Simulation summary

| Compound | Symmetry | System | Theory | Remark | Result |
|---|---|---|---|---|---|
| Si(OH)$_{3}$-Si(SiH$_{3}$)(GeH$_{3}$)$_{2}$/F⁻ etch reaction (SiGe cluster model, Si-Si bond breaking, aqueous) | - | 3 additional explicit H₂O, etchant at 1 mol L⁻¹, associative reaction path | r2SCAN-D4/SMD//B3LYP-D4 | this method missed its lab check | activation free energy at 25 °C (largest rise from the reactants or any earlier minimum) 36.6 kJ mol⁻¹; log₁₀(k$_{TST}$/s⁻¹) per bond (25 °C, [etchant] = 1 M) 6.4 |
| gas-phase dissociative ionization e⁻ + TiCpBr2 → TiCpBr⁺ + Br + 2 e⁻ | - | - | CCSD(T)//ωB97X-D3(BJ) | not checked against measurements; some of this molecule's thresholds have a large triples correction | reaction threshold energy from thermochemistry at 0 K 10.67 eV |
| GaAlAs$_{2}$ (space group P-4m2) in which Te replaces 3.12% of the As atoms (6.8×10²⁰ cm⁻³) | - | ordered alloy supercell, periodic charge-neutral doping, pristine r2SCAN lattice constants, SOC not included | LAK on r2SCAN geometries | not checked against measurements; the sampled k-points may miss some valleys | E$_{F}$ − E$_{CBM}$ 0.374 eV |
| Ba/Ta co-doped tetragonal HfO$_{2}$ (P42/nmc) with 6.25% Ba and 12.5% Ta on the cation sites | - | zero stress, one Hf$_{26}$Ta$_{4}$Ba$_{2}$O$_{64}$ special quasirandom structure (SQS) | HSE06 on r2SCAN+rVV10 geometries | not checked against measurements; the tetragonal cell is distorted, and is tetragonal only on average | calculated electronic band gap (counting any defect levels) 4.9 eV |
| Cl substituting for Al at the metastable form of the coincidence interface of NiAl(110) with N-terminated wurtzite AlN(000$\bar{1}$) | - | substituting for Al 1.6 Å from the interface plane, one solute atom per 0.93 nm², matched at 8:11 surface cells, rotated by 12.4°, AlN strained by 3.7% and -2.7% | r2SCAN | not checked against measurements; an idealized interface, with no sites tried inside the AlN; the clean interface may be only metastable; the solute relaxes over 1 Å off that site | segregation energy relative to a substitutional site in bulk NiAl (negative = favorable segregation) -2.84 eV |
| OsAl | Pm$\bar{3}$m, #221 | disorder due to antisite defects, order parameter η = 0.75 (η = 1 ordered, η = 0 random), parallel initial spins, ions fixed at their sites, isotropic average over directions | r2SCAN + Kubo-Greenwood on PBEsol geometries | not checked against measurements; spin-orbit coupling, which is left out, would probably raise it; some moments ended antiparallel, which may not be the lowest order; this functional tends to overestimate metals' moments; relaxed without spin | residual resistivity ρ_↑ of the spin channel parallel to the initial magnetic moments 310 μΩ cm; ρ$_{0}$↓ (↓ = spin antiparallel to the starting moments) 310 μΩ cm |
| gas-phase dissociation PdF(hfac)⁻ → Pd(hfac) + F⁻ | - | hfac: hexafluoroacetylacetonato | ωB97M-V//ωB97X-D3(BJ) | not checked against measurements | dissociation energy at 0 K 3.09 eV |
| monoclinic hafnium(IV) oxide | - | vacancy–niobium defect pair (Va$_{\mathrm{O}}$–Nb$_{\mathrm{Hf}}$), charge -2, spin 1/2, on the O site with 4 Hf at a mean 2.20 Å, about C1 symmetry, nucleus: O with 2 Hf at 2.01 to 2.02 Å and 1 Nb at 2.08 Å, 2.08 Å from the atom with the most spin | DD-PBE0 on HSE06 geometries | - | ¹⁷O isotropic hyperfine coupling constant -2.26 MHz; axial component of the ¹⁷O hyperfine tensor, (A∥ − A$_{iso}$)/2 -5.53 MHz; local spin population from Voronoi analysis 0.046 electrons |